Formula	Symmetry	System	Method	Remark	max. atomic spin moment ms [Bohr magnetons]
fluorite calcium difluoride	-	Hf_Ca center, 1 in 8	HSE06	doubtful: two programs disagree under PBEsol	1.023
CsRbHgTe (cesium rubidium mercury telluride)	F4̄3m	As_Te center, 1 in 8	PBEsol	doubtful: differences from other cells or methods may come from unequal k-meshes, smearings or other settings	0.732
LiGdO2	Pnma	-	HSEsol	-	6.849
GdVO3	Pnma	(001) surface, 10.5 Å film	HSE06	not the ground state	6.953